Calculated properties

Crystal, Space group, System, Theory, Remark, me* [m₀]
CsK2I2Br, "Cmmm, orthorhombic", -, r2SCAN+D4, -, 0.38
Zn4Se2STe, I-42m, -, PBEsol+D3(BJ)+U, -, 0.13
CdPSe2S, "C2/m, monoclinic", "ultrathin sheet, 2 layers", r2SCAN+D3(BJ), -, 0.21
HBiSe2O6, "Cc, monoclinic", -, rVV10, -, 1.16
SbTeBr, P3m1, "sheet, 2 layers", r2SCAN+D3(BJ), -, 0.20
Mg2AlGa3O8, Cm, -, DFT-PBEsol, -, 0.28
RbMgSb, "P4/nmm, tetragonal", -, WC, -, 0.11
CaTlBr3, "P2_1/m, monoclinic", "ultrathin sheet, 2 layers", r2SCAN+rVV10, doubtful, 0.88
Rb3AsS4, "I-43m, cubic", -, TASK, -, 1.23
ordered HgAl3.5In0.5Sb4Te, "Pm, monoclinic", -, DFT-PBEsol, -, 0.06
In3AlSbAs3, Amm2, -, LAK, -, 0.06
Bi2InS4I, "C2/m, monoclinic", -, DFT-PBEsol, -, 0.35
AsSeCl, "P6_3mc, hexagonal", -, r2SCAN+D4, -, 0.31
Hg2GeTe4, "Fmm2, orthorhombic", -, AM05, -, 0.10
ordered Zn0.5Hg1.5V2O7, "C2, monoclinic", -, DFT-PBEsol, -, 1.81
Cs4Na4Tl4BiSb3, "R3m, rhombohedral", -, DFT (r2SCAN), doubtful: the result may have an error that comes from the set-up or the analysis, 0.36
K3AgH4, "Imm2, orthorhombic", -, WC, -, 0.70
post-perovskite CaSnO3, -, -, DFT-PBEsol, -, 0.32
ordered MgS0.6Te0.4, "Immm, orthorhombic", -, TASK, doubtful, 0.33
BiSbSe2Te, "R3m, rhombohedral", "ultrathin sheet, 1 layer", r2SCAN+D3(BJ), -, 0.11
PbAl2ZrO6, "P-3m1, trigonal", -, DFT (r2SCAN), -, 1.55
ordered Mg0.2Zn0.8O, "Immm, orthorhombic", -, r2SCAN+D3(BJ), -, 0.25
HfSSe, "C2/m, monoclinic", "ultrathin sheet, 2 layers", HISS, -, 0.37
ordered K2PtTe0.5Se1.5, "Cm, monoclinic", -, DFT (r2SCAN), doubtful, 0.49
BiSbOS2, "Cmc2_1, orthorhombic", -, mBJ, -, 0.46
MgWO4, "C2/c, monoclinic", -, OFR2, -, 2.76
ordered GaP0.4As0.6, "Imm2, orthorhombic", -, mBEEF, -, 0.08
ordered Mg0.5Hg0.5I, "R-3m, rhombohedral", -, DFT (r2SCAN), -, 0.43
CrSeI, P21/m, "sheet, 1 layer", rVV10, -, 0.56
Nb2Co2GaSb, "I-42d, tetragonal", -, DFT-PBEsol, doubtful, 0.26
MgAl2Se2Te2, "C2, monoclinic", -, DFT-PBEsol, -, 0.29
AuSnInSe3, Cmcm, -, DFT (LDA), -, 0.21